Computed values

At the MS-B86bl level, substitutional Bi on the W site (Bi_W) (next to 6 Se) in TaWSSe₃ [#156] (1 out of 6) shows a density of states N(E) averaged over approximately E_F ± 0.4 eV of 0.428 states/eV per atom.